Simulation summary

## RbLuPo2 (R-3m)
r2SCAN+rVV10 results
mean electron mass: 0.46 m_e

## trigonal KBaScF6 (P-31c)
r2SCAN results
mean electron mass: 0.73 m_e

## K2AgPSe4 (Fddd)
r2SCAN+rVV10 results
mean electron mass: 0.56 m_e

## monoclinic GdIrBr6 (C2)
r2SCAN+rVV10 results
mean electron mass: 2.20 m_e